According to r²SCAN, TiTaGaAl in Pmmm has an atomic volume of 15.9 Å³ per atom.
According to SCAN+rVV10, zincblende cadmium sulfide in #216 ([110], [001] shear strain component = +4.5%) has an E_strain of 4.332 meV per atom and a σ_shear of 1.113 GPa.